Computed values

## WMoS4 (P-6m2, hexagonal), neutral H at an interstitial site, 24-atom cell, from the pure elements
MACE-MPA-0+D3(BJ) (machine-learned potential) results
energy of formation: 0.84 eV